formula	case	method	remark	in-plane surface stress τ in the direction of the 7.67 Å cell vector (positive in tension) [N/m]	surface stress perpendicular to the 7.67 Å cell edge (tensile positive) [N/m]	absolute in-plane shear surface stress parallel to the 7.67 Å cell edge [N/m]
freestanding (111) film of cubic-phase CeO₂ (fluorite, space group Fm-3m) with a thickness of 5 cation layers	after adsorption of 3 HCl per 51 Å² on each of the two surfaces	r2SCAN+rVV10	not checked against measurements	-1.77	-3.11	0.24